Simulation summary

the aqueous equilibrium [Cr(C3H2O4)(H2O)4]⁺ + C3H2O4²⁻ ⇌ [Cr(C3H2O4)2(H2O)2]⁻ + 2 H2O (ligand, in any protonation state: malonate) was studied in PBE0-D3(BJ)/SMD//B3LYP-D4 with 12 explicit outer waters (remark: the same calculation in ωB97M-V/SMD missed its lab check; the method's mean absolute error on like measurements is 3.3 log units), where its common logarithm of the equilibrium binding constant at 25 °C equals 6.2.
[Au(C2H3N3)(H2O)]⁺(aq) + C2H3N3(aq) ⇌ [Au(C2H3N3)2]⁺(aq) + H2O (ligand, in any protonation state: 1,2,4-triazole) was studied in ωB97M-V/SMD//B3LYP-D4 with no outer waters (remark: this method missed its lab check; the method's mean absolute error on like measurements is 9.3 log units), where its common logarithm of the equilibrium binding constant at 25 °C equals 8.0 and its ΔG° of reaction at 25 °C equals -45.6 kJ mol⁻¹.
Within ωB97M-V/SMD//B3LYP-D4 with no outer waters, the displacement of one H2O from [Sc(H2PO4)(H2O)5]²⁺(aq) by H2PO4⁻(aq) to form [Sc(H2PO4)2(H2O)4]⁺(aq) (ligand, in any protonation state: phosphate) (remark: this method missed its lab check; the method's mean absolute error on like measurements is 9.3 log units) is found to have a common logarithm of the equilibrium binding constant at 25 °C of 9.7 and a ΔG° of reaction at 25 °C of -55.2 kJ mol⁻¹.
Within r²SCAN-D4/SMD//B3LYP-D4 with 12 explicit outer waters, the binding of Br⁻ to [Pb(H2O)6]²⁺ in water to give [PbBr(H2O)4]⁺ and 2 H2O (remark: the same calculation in ωB97M-V/SMD missed its lab check; the method's mean absolute error on like measurements is 2.9 log units) is found to have a common logarithm of the equilibrium binding constant at 25 °C of 0.0.
the formation of [Co(C2H4NO2)2(H2O)2]⁺ from [Co(C2H4NO2)(H2O)4]²⁺ and C2H4NO2⁻ with release of 2 H2O in aqueous solution (ligand, in any protonation state: glycinate) was studied in r²SCAN-D4/SMD//B3LYP-D4 with 12 explicit outer waters (remark: the same calculation in ωB97M-V/SMD missed its lab check; the method's mean absolute error on like measurements is 2.9 log units), where its common logarithm of the equilibrium binding constant at 25 °C equals 11.8.
the aqueous-phase ligand exchange [Cu(NO3)2(H2O)4] + NO3⁻ ⇌ [Cu(NO3)3(H2O)3]⁻ + H2O (ligand, in any protonation state: nitrate) was studied in ωB97M-V/SMD//B3LYP-D4 with 12 explicit outer waters (remark: this method missed its lab check; the method's mean absolute error on like measurements is 2.5 log units), where its common logarithm of the equilibrium binding constant at 25 °C equals 0.7 and its ΔG° of reaction at 25 °C equals -3.8 kJ mol⁻¹.
the aqueous-phase ligand exchange [Cu(H2O)4]⁺ + C5H10NO2S⁻ → [Cu(C5H10NO2S)(H2O)2] + 2 H2O (ligand, in any protonation state: L-methioninate) was studied in LC-ωPBE-D3(BJ)/SMD//B3LYP-D4 with no outer waters (remark: the same calculation in ωB97M-V/SMD missed its lab check; the method's mean absolute error on like measurements is 10.4 log units), where its common logarithm of the equilibrium binding constant at 25 °C equals 17.0.
Within ωB97M-V/C-PCM//B3LYP-D4 with no outer waters, the binding of C2H3O2⁻ to [Hg(C2H3O2)(H2O)3]⁺ in water to form [Hg(C2H3O2)2(H2O)2] and H2O (ligand, in any protonation state: acetate) (remark: the same calculation in ωB97M-V/SMD missed its lab check) is found to have a common logarithm of the equilibrium binding constant at 25 °C of 16.5.
Within DLPNO-CCSD(T)/CBS//B3LYP-D4 plus ωB97M-V/SMD solvation with no outer waters, the aqueous equilibrium [Ir(H2O)6]³⁺ + C3H3N2⁻ ⇌ [Ir(C3H4N2)(OH)(H2O)4]²⁺ + H2O (ligand, in any protonation state: pyrazole) (remark: the same calculation in ωB97M-V/SMD missed its lab check; the method's mean absolute error on like measurements is 9.5 log units) is found to have a common logarithm of the equilibrium binding constant at 25 °C of 35.3.
Within ωB97M-V/SMD//B3LYP-D4 with no outer waters, the aqueous-phase complex formation equilibrium [Co(H2O)6]³⁺ + C3H3N2⁻ ⇄ [Co(C3H4N2)(OH)(H2O)4]²⁺ + H2O (ligand, in any protonation state: imidazole) (remark: this method missed its lab check; the method's mean absolute error on like measurements is 9.3 log units) is found to have a common logarithm of the equilibrium binding constant at 25 °C of 32.6 and a ΔG° of reaction at 25 °C of -186.3 kJ mol⁻¹.
Within ωB97M-V/SMD//B3LYP-D4 with no outer waters, the aqueous equilibrium [Cr(H2PO4)(H2O)5]²⁺ + H2PO4⁻ ⇌ [Cr(H2PO4)2(H2O)4]⁺ + H2O (ligand, in any protonation state: phosphate) (remark: this method missed its lab check; the method's mean absolute error on like measurements is 9.3 log units) is found to have a common logarithm of the equilibrium binding constant at 25 °C of 12.2 and a ΔG° of reaction at 25 °C of -69.8 kJ mol⁻¹.
Within ωB97M-V/SMD//B3LYP-D4 with no outer waters, [Pd(H2O)4]²⁺ + C10H12N2O8⁴⁻ ⇌ [Pd(C10H12N2O8)]²⁻ + 4 H2O (aq) (ligand, in any protonation state: ethylenediaminetetraacetate) (remark: this method missed its lab check; the method's mean absolute error on like measurements is 9.3 log units) is found to have a common logarithm of the equilibrium binding constant at 25 °C of 54.1 and a ΔG° of reaction at 25 °C of -308.9 kJ mol⁻¹.
the displacement of 3 H2O from [Co(H2O)6]²⁺(aq) by C4H5NO4²⁻(aq) to form [Co(C4H5NO4)(H2O)3](aq) (ligand, in any protonation state: L-aspartate) was studied in r²SCAN-D4/SMD//B3LYP-D4 with no outer waters (remark: the same calculation in ωB97M-V/SMD missed its lab check; the method's mean absolute error on like measurements is 10.1 log units), where its common logarithm of the equilibrium binding constant at 25 °C equals 20.9.
Within DLPNO-CCSD(T)/CBS//B3LYP-D4 plus ωB97M-V/SMD solvation with no outer waters, the reaction [Co(C2O4)(H2O)4]⁺ + C2O4²⁻ ⇌ [Co(C2O4)2(H2O)2]⁻ + 2 H2O in aqueous solution (ligand, in any protonation state: oxalate) (remark: the same calculation in ωB97M-V/SMD missed its lab check; the method's mean absolute error on like measurements is 9.5 log units; a large T1 diagnostic) is found to have a common logarithm of the equilibrium binding constant at 25 °C of 21.8.
Within PBE0-D3(BJ)/SMD//B3LYP-D4 with 12 explicit outer waters, the aqueous equilibrium [Y(C3H2O4)(H2O)5]⁺ + C3H2O4²⁻ ⇌ [Y(C3H2O4)2(H2O)5]⁻ (ligand, in any protonation state: malonate) (remark: the same calculation in ωB97M-V/SMD missed its lab check; the method's mean absolute error on like measurements is 3.3 log units) is found to have a common logarithm of the equilibrium binding constant at 25 °C of 1.8.
the aqueous equilibrium [Ce(H2O)8]³⁺ + H2NSO3⁻ ⇌ [Ce(H2NSO3)(H2O)8]²⁺ (ligand, in any protonation state: sulfamate) was studied in PBE0-D3(BJ)/SMD//B3LYP-D4 with no outer waters (remark: the same calculation in ωB97M-V/SMD missed its lab check; the method's mean absolute error on like measurements is 10.0 log units), where its common logarithm of the equilibrium binding constant at 25 °C equals 1.5.
Within ωB97M-V/SMD//B3LYP-D4 with 12 explicit outer waters, the aqueous equilibrium [Rh(H2O)6]³⁺ + C2H7NO ⇌ [Rh(C2H7NO)(H2O)4]³⁺ + 2 H2O (ligand, in any protonation state: ethanolamine) (remark: this method missed its lab check; the method's mean absolute error on like measurements is 2.5 log units) is found to have a common logarithm of the equilibrium binding constant at 25 °C of 13.8 and a ΔG° of reaction at 25 °C of -78.8 kJ mol⁻¹.
Within PBE0-D3(BJ)/SMD//B3LYP-D4 with no outer waters, the binding of C3H2O4²⁻ to [Ti(H2O)6]³⁺ in water to give [Ti(C3H2O4)(H2O)4]⁺ and 2 H2O (ligand, in any protonation state: malonate) (remark: the same calculation in ωB97M-V/SMD missed its lab check; the method's mean absolute error on like measurements is 10.0 log units) is found to have a common logarithm of the equilibrium binding constant at 25 °C of 25.7.
the formation of [Fe(C5H7O2)2(H2O)2]⁺ from [Fe(C5H7O2)(H2O)4]²⁺ and C5H7O2⁻ with release of 2 H2O in aqueous solution (ligand, in any protonation state: acetylacetonate) was studied in ωB97M-V/SMD//B3LYP-D4 with 12 explicit outer waters (remark: this method missed its lab check; the method's mean absolute error on like measurements is 2.5 log units), where its common logarithm of the equilibrium binding constant at 25 °C equals 11.2 and its ΔG° of reaction at 25 °C equals -63.7 kJ mol⁻¹.
Within PBE0-D3(BJ)/SMD//B3LYP-D4 with 12 explicit outer waters, the aqueous equilibrium [Pd(SO4)(H2O)3] + SO4²⁻ ⇌ [Pd(SO4)2(H2O)2]²⁻ + H2O (ligand, in any protonation state: sulfate) (remark: the same calculation in ωB97M-V/SMD missed its lab check; the method's mean absolute error on like measurements is 3.3 log units) is found to have a common logarithm of the equilibrium binding constant at 25 °C of -2.4.
the aqueous equilibrium [Ru(C3H2O4)2(H2O)2]⁻ + C3H2O4²⁻ ⇌ [Ru(C3H2O4)3]³⁻ + 2 H2O (ligand, in any protonation state: malonate) was studied in PBE0-D3(BJ)/SMD//B3LYP-D4 with no outer waters (remark: the same calculation in ωB97M-V/SMD missed its lab check; the method's mean absolute error on like measurements is 10.0 log units), where its common logarithm of the equilibrium binding constant at 25 °C equals 13.1.